Computed values

compound  system  method  remark  result
amorphous Al2O3 with 7.2 F per nm²  ligand transfer F* + Si(CH3)4 → CH3* + SiF(CH3)3, which hands CH3 to a top Al atom (originally bonded to 2 O and 2 F), 1.11 nm² cell  RPBE//r2SCAN+rVV10  not checked against measurements; one patch of a glass that a learned potential made; the product has a lower form; the surface is metastable, as it has a lower form  reaction energy from the separated reactants to the separated products 0.18 eV; reaction energy of the product desorption step -0.48 eV
the reaction O3* → O2* + O* on Rh(111) precovered with 9.9 O per nm²  1.01 nm² cell  optB88-vdW//rev-vdW-DF2  not checked against measurements; the layer rearranges into a higher form than its reference, and a lower one may exist; it may split as it lands; the search may have missed a lower arrangement of the layer  energy of reaction with all species adsorbed separately -1.32 eV